First-principles data

Within PET-OMAD-S (machine-learned potential), orthorhombic BaYAgSe3 in Cmcm is found to have a lowest ω_opt(Γ) (< 0 if imaginary) of 42.09 cm^-1.

monoclinic Sn2Ge3S2Te3 in Cm was studied in PET-MAD-S 1.6 (machine-learned potential), where its lowest ω_opt(Γ) (< 0 if imaginary) equals 37.59 cm^-1.

tetragonal CaNiCuSi2 in I-4m2 was studied in MACE-MPA-0 (machine-learned potential), where its lowest ω_opt(Γ) (< 0 if imaginary) equals 107.7 cm^-1.

Within r2SCAN+D3(BJ)-ATM, orthorhombic ZnZrO3 in Pnma is found to have a lowest ω_opt(Γ) (< 0 if imaginary) of -59.37 cm^-1, an ε∞ (isotropic average) of 4.808 and a static refractive index n(0) averaged over directions of 2.193.

trigonal Cr2S3Se in P3m1 (under 6 GPa pressure) was studied in rVV10, where its lowest ω_opt(Γ) (< 0 if imaginary) equals 46.12 cm^-1.

Within PBEsol, rhombohedral CdCN2 in R-3m (sheared by +1.2% between the [11-20] and [1-100] axes) is found to have a lowest ω_opt(Γ) (< 0 if imaginary) of 190.8 cm^-1, an ε∞ (isotropic average) of 4.564 and a static refractive index n(0) averaged over directions of 2.136.

trigonal Cs4Sn3PbSb4 in P3m1 (-0.8% (10-10) biaxial strain) was studied in SevenNet-0 (machine-learned potential), where its lowest ω_opt(Γ) (< 0 if imaginary) equals 11.20 cm^-1.

ZnO in F-43m (+2.4% uniaxial strain along [001]) was studied in LDA, where its lowest ω_opt(Γ) (< 0 if imaginary) equals 398.6 cm^-1.

Within PBEsol, rhombohedral Sc2PbSnO6 in R3 (+3% (0001) biaxial strain) is found to have a lowest ω_opt(Γ) (< 0 if imaginary) of 74.15 cm^-1.

Within Stillinger-Weber (force field), monoclinic CdHgZnSe3 in Cm is found to have a lowest ω_opt(Γ) (< 0 if imaginary) of 67.99 cm^-1.

Within r2SCAN+D3(BJ), 2H-SnS2 (-0.8% (10-10) biaxial strain) is found to have a lowest ω_opt(Γ) (< 0 if imaginary) of 207.9 cm^-1.

Within HSE06+D3, trigonal InSiS3 in P-31m (+0.5% (0001) biaxial strain) is found to have a lowest ω_opt(Γ) (< 0 if imaginary) of 54.51 cm^-1.

Within PBEsol, monoclinic Sr4Pt in P2/m (with the lattice vectors of Ba4Pt) is found to have a lowest ω_opt(Γ) (< 0 if imaginary) of 26.20 cm^-1.

TeS2 in Fdd2 was studied in r2SCAN, where its lowest ω_opt(Γ) (< 0 if imaginary) equals 70.78 cm^-1, its ε∞ (isotropic average) equals 9.239 and its static refractive index n(0) averaged over directions equals 3.040.

Within MACE-MPA-0 (machine-learned potential), rhombohedral Zr2V3Cr in R-3m (remark: doubtful: it relaxed to a cell whose proportions differ from the given one's by over 8%) is found to have a lowest ω_opt(Γ) (< 0 if imaginary) of 121.8 cm^-1.

Within r2SCAN, monoclinic CaNb2O6 in C2/m (-0.5% (001) biaxial strain) is found to have a lowest ω_opt(Γ) (< 0 if imaginary) of 147.5 cm^-1, an ε∞ (isotropic average) of 3.963 and a static refractive index n(0) averaged over directions of 1.991. As measured, unstrained CaNb2O6 (fersmite, Pbcn) has a refractive index of 2.1 (single crystal, middle principal value).

orthorhombic Al2In2PAsSb2 in Fmm2 (-1% axial strain in the [100] direction) was studied in PBEsol, where its lowest ω_opt(Γ) (< 0 if imaginary) equals 56.40 cm^-1.

hexagonal CdZrAg in P6_3/mmc was studied in HSE06, where its lowest ω_opt(Γ) (< 0 if imaginary) equals 46.54 cm^-1.

Within PBEsol+D3(BJ), cubic Ba2ZnPb in Fm-3m is found to have a lowest ω_opt(Γ) (< 0 if imaginary) of 74.88 cm^-1.

trigonal CsLiGeF6 in P312 was studied in HISS, where its lowest ω_opt(Γ) (< 0 if imaginary) equals 49.06 cm^-1.

rhombohedral Bi2Sb2STe5 in R3m was studied in r2SCAN+rVV10, where its lowest ω_opt(Γ) (< 0 if imaginary) equals 16.24 cm^-1.

RbCd4P2Bi in R-3m was studied in MACE-MPA-0 (machine-learned potential), where its lowest ω_opt(Γ) (< 0 if imaginary) equals 33.21 cm^-1.

Within SOGGA, tetragonal CdZrZn2 in P4/mmm is found to have a lowest ω_opt(Γ) (< 0 if imaginary) of 97.26 cm^-1.

Within PET-OMat-S (machine-learned potential), LaGeN2F in Cmcm (-1.6% uniaxial strain along [100]) is found to have a lowest ω_opt(Γ) (< 0 if imaginary) of 64.03 cm^-1.

Within PBEsol, orthorhombic Pb2ZnS3 in Cmcm is found to have a lowest ω_opt(Γ) (< 0 if imaginary) of -151.4 cm^-1.

orthorhombic RhAl3 in Cmcm was studied in PBEsol, where its lowest ω_opt(Γ) (< 0 if imaginary) equals 126.5 cm^-1, its λep equals 0.373 and its electron mean free path (EMFP) at room temperature equals 9.357 nm.

tetragonal WMoPt2 in P4/mmm (with the lattice vectors of WMoRh2) was studied in SOGGA, where its lowest ω_opt(Γ) (< 0 if imaginary) equals 112.5 cm^-1.

Within HSE06, CaAgZn2 in R3m is found to have a lowest ω_opt(Γ) (< 0 if imaginary) of 47.86 cm^-1.

cubic PdAl2 in Fm-3m (+1.2% (001) biaxial strain) was studied in MEAM (force field), where its lowest ω_opt(Γ) (< 0 if imaginary) equals 213.9 cm^-1.

Within PBEsol, InAlSb2 in C222 is found to have a lowest ω_opt(Γ) (< 0 if imaginary) of 16.41 cm^-1.

Nb4Co3Ir in I4/mmm (-4.5% uniaxial strain along [110], other dimensions held) was studied in PBEsol, where its lowest ω_opt(Γ) (< 0 if imaginary) equals 58.80 cm^-1.

tetragonal SiGe7 in P-4m2 (under 8 GPa pressure) was studied in PBEsol, where its lowest ω_opt(Γ) (< 0 if imaginary) equals 47.38 cm^-1.